Compound & Symmetry & System & Theory & Remark & Formation energy [eV] \\
\hline
monoclinic WO3 & P21/c & neutral O vacancy (site 6 of 6), 32-atom cell, W-rich & DFT-PBE & doubtful & 1.4 \\
Hf3SSe4Te & P3m1 & neutral Se-on-S antisite, 36-atom cell, from the pure elements & PBE+D3(BJ) & - & 0.5 \\